[HSE06 (partly with r²SCAN force constants) + T-matrix and Boltzmann transport] zinc-blende Ge0.5Si0.5 (space group F-43m, No. 216), Ru(Ge), ordered model, charge q = 0 (remark: the same calculation in r2SCAN missed its lab check; from a small supercell, whose images affect the defect strongly; the real, disordered material conducts heat much less well): lattice heat conductivity for 1 × 10¹⁷ defects per cubic centimetre at 300 K = 133 W/m-K, lattice component of the thermal conductivity at 300 K with 1 × 10¹⁸ defects per cm³ = 131 W/m-K, phonon thermal conductivity at 300 K and a defect density of 1 × 10¹⁹ cm⁻³ = 121 W/m-K, lattice thermal conductivity at 300 K for a defect concentration of 1 × 10²⁰ cm⁻³ = 82.1 W/m-K, lattice thermal conductivity at 300 K for a defect concentration of 1 × 10²¹ cm⁻³ = 35.8 W/m-K
[r²SCAN + T-matrix and Boltzmann transport] 4H-SiC (space group P63mc), Er on C's site, 4H polytype, quasi-cubic (k) C site, charge +3, Er relaxed off the site, like an interstitial beside a vacancy, no free-carrier scattering, 1e20 defects/cm³, averaged over directions (remark: this method missed its lab check on dopants that give free carriers; the defect's scattering is probably a little low): lattice thermal conductivity at 300 K with defect scattering from force-constant changes only = 176 W/m-K
[r²SCAN + T-matrix and Boltzmann transport] rhombohedral indium gallium zinc oxide (space group R3m), erbium substituting for indium, ordered model, q = 0, defect density 1e20 cm⁻³, orientational average (remark: this method missed its lab check; the real, disordered material conducts heat much less well): lattice thermal conductivity at 300 K with defect scattering from the mass difference only = 23.6 W/m-K, lattice thermal conductivity at 300 K with defect scattering from force-constant changes only = 24.1 W/m-K
[r²SCAN + T-matrix and Boltzmann transport] bixbyite In2O3 (space group Ia-3), N on O's site, neutral, 1 unpaired electron, 1e20 defects/cm³ (remark: this method missed its lab check; leaves out scattering by the defect's spin or reorientation): 300 K lattice thermal conductivity with phonon MFPs boundary-limited to 20 nm = 3.69 W/m-K, 300 K lattice thermal conductivity with phonon MFPs boundary-limited to 100 nm = 6.09 W/m-K, 300 K lattice thermal conductivity with phonon MFPs boundary-limited to 1000 nm = 10.1 W/m-K
[PBEsol (partly with r²SCAN force constants) + Boltzmann transport (3- and 4-phonon and isotope scattering)] zinc-blende aluminum arsenide (space group F-43m, No. 216) (remark: only informally compared with measurements): 300 K lattice thermal conductivity with phonon MFPs boundary-limited to 20 nm = 8.18 W/m-K, 300 K lattice thermal conductivity with phonon MFPs boundary-limited to 100 nm = 21.4 W/m-K, 300 K lattice thermal conductivity with phonon MFPs boundary-limited to 1000 nm = 47.7 W/m-K
[PBEsol (partly with r²SCAN force constants) + T-matrix and Boltzmann transport] wurtzite AlN (space group P63mc), Mo on Al's site, charge +1, 2 unpaired electrons, no free-carrier scattering, 1e20 defects/cm³, averaged over directions (remark: the same calculation in r2SCAN missed its lab check on dopants that give free carriers; leaves out scattering by the defect's spin or reorientation): lattice thermal conductivity at 300 K with defect scattering from the mass difference only = 144 W/m-K
[r²SCAN + T-matrix and Boltzmann transport] C (space group Fd-3m), In on C's site, charge -1, no free-carrier scattering (remark: this method missed its lab check on dopants that give free carriers): lattice heat conductivity for 1 × 10¹⁷ defects per cubic centimetre at 300 K = 2310 W/m-K, lattice component of the thermal conductivity at 300 K with 1 × 10¹⁸ defects per cm³ = 2140 W/m-K, phonon thermal conductivity at 300 K and a defect density of 1 × 10¹⁹ cm⁻³ = 1440 W/m-K, lattice thermal conductivity at 300 K for a defect concentration of 1 × 10²⁰ cm⁻³ = 459 W/m-K
[PBEsol (partly with r²SCAN force constants) + T-matrix and Boltzmann transport] α-aluminum oxide, Sc(Al), neutral defects, 1 × 10²⁰ cm⁻³, directionally averaged (remark: the same calculation in r2SCAN missed its lab check): 300 K lattice thermal conductivity with phonon MFPs boundary-limited to 20 nm = 11.5 W/m-K, 300 K lattice thermal conductivity with phonon MFPs boundary-limited to 100 nm = 18.6 W/m-K, 300 K lattice thermal conductivity with phonon MFPs boundary-limited to 1000 nm = 27.1 W/m-K
[PBEsol (partly with r²SCAN force constants) + T-matrix and Boltzmann transport] cubic MgO (magnesia) (space group Fm-3m, No. 225), Ni(Mg), q = +2, without phonon-carrier scattering (remark: the same calculation in r2SCAN missed its lab check on dopants that give free carriers; the defect's scattering is probably a little low): lattice heat conductivity for 1 × 10¹⁷ defects per cubic centimetre at 300 K = 54.2 W/m-K, lattice component of the thermal conductivity at 300 K with 1 × 10¹⁸ defects per cm³ = 54.1 W/m-K, phonon thermal conductivity at 300 K and a defect density of 1 × 10¹⁹ cm⁻³ = 52.7 W/m-K, lattice thermal conductivity at 300 K for a defect concentration of 1 × 10²⁰ cm⁻³ = 43.8 W/m-K, lattice thermal conductivity at 300 K for a defect concentration of 1 × 10²¹ cm⁻³ = 24.5 W/m-K
[r²SCAN + T-matrix and Boltzmann transport] wurtzite GaN (space group P63mc), Cu on Ga's site, charge -1, 1 unpaired electron, no free-carrier scattering, 1e20 defects/cm³ (remark: this method missed its lab check on dopants that give free carriers; the defect's scattering is probably a little low; leaves out scattering by the defect's spin or reorientation): lattice thermal conductivity perpendicular to the c axis at 300 K = 71.8 W/m-K, c-axis lattice thermal conductivity κ_L at 300 K = 77.1 W/m-K
[PBEsol (partly with r²SCAN force constants) + T-matrix and Boltzmann transport] cubic BAs (space group F-43m), interstitial C, charge +1, 1 unpaired electron, no free-carrier scattering, 1e20 defects/cm³ (remark: the same calculation in r2SCAN missed its lab check on dopants that give free carriers; leaves out scattering by the defect's spin or reorientation; from a small supercell, whose images affect the defect strongly): κ_L (300 K, massless defect, IFC perturbation only) = 154 W/m-K
[r²SCAN + T-matrix and Boltzmann transport] zinc-blende gallium(III) phosphide (space group F-43m, No. 216), Cu(Ga), q = -2, n_def = 1 × 10²⁰ cm⁻³, no scattering by free carriers (remark: this method missed its lab check on dopants that give free carriers; the change in the bonds probably reaches beyond the atoms calculated): lattice thermal conductivity at 300 K with defect scattering from the mass difference only = 102 W/m-K
[r²SCAN + T-matrix and Boltzmann transport] β-silicon nitride (space group P6_3/m, No. 176), Sb(Si), orientationally averaged, -1 charge state, Sb displaced on relaxation into an interstitial–vacancy-like pair, without phonon–carrier scattering (remark: this method missed its lab check on dopants that give free carriers; the defect's scattering is probably a little low; this method makes the pure crystal's conductivity far too high): lattice heat conductivity for 1 × 10¹⁷ defects per cubic centimetre at 300 K = 204 W/m-K, lattice component of the thermal conductivity at 300 K with 1 × 10¹⁸ defects per cm³ = 195 W/m-K, phonon thermal conductivity at 300 K and a defect density of 1 × 10¹⁹ cm⁻³ = 149 W/m-K, lattice thermal conductivity at 300 K for a defect concentration of 1 × 10²⁰ cm⁻³ = 64.2 W/m-K
[PBEsol (partly with r²SCAN force constants) + T-matrix and Boltzmann transport] beta-gallium(III) oxide (space group C2/m, No. 12), Li(i), q = +1, defect density 1×10²⁰ cm⁻³, without phonon-carrier scattering, orientational average (remark: the same calculation in r2SCAN missed its lab check on dopants that give free carriers; the defect's scattering is probably a little low): 300 K lattice thermal conductivity with phonon MFPs boundary-limited to 20 nm = 5.24 W/m-K, 300 K lattice thermal conductivity with phonon MFPs boundary-limited to 100 nm = 8.21 W/m-K, 300 K lattice thermal conductivity with phonon MFPs boundary-limited to 1000 nm = 12.2 W/m-K
[PBEsol (partly with r²SCAN force constants) + T-matrix and Boltzmann transport] zinc-blende indium(III) arsenide, Sc(In), neutral point defects, number density 1·10²⁰ cm⁻³ (remark: the same calculation in r2SCAN missed its lab check; the host's gap nearly or wholly closes in this functional): lattice thermal conductivity at 300 K with defect scattering from the mass difference only = 17.6 W/m-K, lattice thermal conductivity at 300 K with defect scattering from force-constant changes only = 13.2 W/m-K
[r²SCAN + T-matrix and Boltzmann transport] zincite (zinc(II) oxide), Al(Zn), q = +1, defect density 1×10²⁰ cm⁻³, without phonon-carrier scattering, orientational average (remark: this method missed its lab check on dopants that give free carriers; the defect's scattering is probably a little low): 300 K lattice thermal conductivity with phonon MFPs boundary-limited to 20 nm = 9.76 W/m-K, 300 K lattice thermal conductivity with phonon MFPs boundary-limited to 100 nm = 18.5 W/m-K, 300 K lattice thermal conductivity with phonon MFPs boundary-limited to 1000 nm = 29.8 W/m-K
[PBEsol (partly with r²SCAN force constants) + T-matrix and Boltzmann transport] zinc-blende boron phosphide (space group F-43m, No. 216), Sb(B), q = +2, without phonon-carrier scattering (remark: the same calculation in r2SCAN missed its lab check on dopants that give free carriers; from a small supercell, whose images affect the defect strongly): lattice heat conductivity for 1 × 10¹⁷ defects per cubic centimetre at 300 K = 487 W/m-K, lattice component of the thermal conductivity at 300 K with 1 × 10¹⁸ defects per cm³ = 445 W/m-K, phonon thermal conductivity at 300 K and a defect density of 1 × 10¹⁹ cm⁻³ = 323 W/m-K, lattice thermal conductivity at 300 K for a defect concentration of 1 × 10²⁰ cm⁻³ = 139 W/m-K, lattice thermal conductivity at 300 K for a defect concentration of 1 × 10²¹ cm⁻³ = 39.6 W/m-K